crystal, symmetry, system, experiment, functional, result
Ag1 Hg1 I1 S1, Pmc2_1, -, Ag1 Hg1 I1 S1 (high-temperature orthorhombic): density 6.67 g/cm³ (directly measured density), r²SCAN+rVV10, density 6.64 g/cm3; cohesive energy (E_coh) 2.37 eV atom⁻¹
YF3, P63/mmc, -, "YF3 (orthorhombic YF3 type, Pnma): density 5.069 g/cm³ (X-ray density, X-ray diffraction)", optB86b-vdW, density 4.31 g/cm3; energy relative to the most stable decomposition products 357 meV/atom
Cr1 Ni1 O3, R-3, -, -, r²SCAN+U, density 5.53 g/cm3; Fermi-level density of states 0.40 per eV per atom
Bi2 Li8 O10 Pd1, C2/m, -, -, DFT-r2SCAN, density 5.68 g/cm3; energy relative to the most stable decomposition products -2 meV/atom; cohesive energy (E_coh) 4.02 eV atom⁻¹
Br1 Cl4 Cs2 Sb1, I4mm, -, -, r²SCAN+rVV10, density 3.61 g/cm3; energy relative to the most stable decomposition products 24 meV/atom; cohesive energy (E_coh) 3.06 eV atom⁻¹
L12 FePd3, -, -, -, DFT-r2SCAN, density 10.83 g/cm3; energy relative to the most stable decomposition products 1 meV/atom; cohesive energy (E_coh) 4.40 eV atom⁻¹; Fermi-level density of states 0.46 per eV per atom
Cu3 O8 Y3, Cm, -, -, DFT-r2SCAN, density 5.20 g/cm3; energy relative to the most stable decomposition products 84 meV/atom; cohesive energy (E_coh) 5.70 eV atom⁻¹; Fermi-level density of states 0.10 per eV per atom
AcPtSb, F-43m, -, -, optB86b-vdW, density 10.50 g/cm3; energy relative to the most stable decomposition products 129 meV/atom; Fermi-level density of states 0.01 per eV per atom
Ca2 O4 Pt1, Pbam, -, -, DFT-PBE, density 6.24 g/cm3; cohesive energy (E_coh) 5.11 eV atom⁻¹
Ce1 Ir1 Si2, Cmcm, -, -, DFT-PBE, density 8.69 g/cm3; energy relative to the most stable decomposition products 5 meV/atom; cohesive energy (E_coh) 6.14 eV atom⁻¹; Fermi-level density of states 0.98 per eV per atom
B5 Ce2 Sc1, Pmma, -, -, DFT-PBE, density 6.16 g/cm3; energy relative to the most stable decomposition products 47 meV/atom; cohesive energy (E_coh) 6.08 eV atom⁻¹; Fermi-level density of states 0.61 per eV per atom
Ag1 F4 Na1, C2/m, -, "Ag1 F4 Na1 (KBrF4 type, I4/mcm): density 4.23 g/cm³ (powder, X-ray density)", DFT-r2SCAN, density 4.24 g/cm3; energy relative to the most stable decomposition products 18 meV/atom; cohesive energy (E_coh) 3.12 eV atom⁻¹
Cl1 Cs1 O3 U1, P2_1/m, -, -, DFT-r2SCAN, density 5.43 g/cm3; energy relative to the most stable decomposition products -38 meV/atom; cohesive energy (E_coh) 5.60 eV atom⁻¹
Li3CoO3, P1, -, -, DFT-r2SCAN, density 3.84 g/cm3; energy relative to the most stable decomposition products 92 meV/atom; cohesive energy (E_coh) 4.33 eV atom⁻¹
Ba1 Mg5 Sb4, Pmmn, non-spin-polarized, -, r²SCAN+rVV10, density 4.15 g/cm3; cohesive energy (E_coh) 2.94 eV atom⁻¹
Ag4 Al1 Tm1, P6_3mc, -, -, DFT-r2SCAN, density 9.40 g/cm3; Fermi-level density of states 0.178 per eV per atom
As2 Be1 K4, R-3m, -, -, r²SCAN+rVV10, density 2.22 g/cm3; cohesive energy (E_coh) 2.51 eV atom⁻¹
Cs1 Gd1 O8 S2, R32, -, -, DFT-r2SCAN, density 3.90 g/cm3; cohesive energy (E_coh) 5.00 eV atom⁻¹
N1 Sb1 Th1, Cmcm, -, -, DFT-r2SCAN, density 8.75 g/cm3; energy relative to the most stable decomposition products 84 meV/atom; cohesive energy (E_coh) 5.82 eV atom⁻¹; Fermi-level density of states 0.34 per eV per atom
O6 Pa2 Sr1, Cmmm, -, -, DFT-r2SCAN, density 8.80 g/cm3; energy relative to the most stable decomposition products 36 meV/atom; cohesive energy (E_coh) 7.32 eV atom⁻¹
monoclinic LiBO2, -, -, density 2.18 g/cm³, r²SCAN+rVV10, density 2.31 g/cm3; cohesive energy (E_coh) 5.98 eV atom⁻¹
B7O9F3, P1, -, -, r²SCAN+rVV10, density 2.10 g/cm3; energy relative to the most stable decomposition products 31 meV/atom; cohesive energy (E_coh) 6.45 eV atom⁻¹
Co1 K3 Mn2 P3, Pmmn, -, -, DFT-r2SCAN, density 3.19 g/cm3; energy relative to the most stable decomposition products 79 meV/atom; cohesive energy (E_coh) 3.21 eV atom⁻¹; Fermi-level density of states 0.15 per eV per atom
As1 Cu1 Li5 Sb1, Pmma, -, -, DFT-r2SCAN, density 3.57 g/cm3; energy relative to the most stable decomposition products 27 meV/atom; cohesive energy (E_coh) 2.79 eV atom⁻¹; Fermi-level density of states 0.01 per eV per atom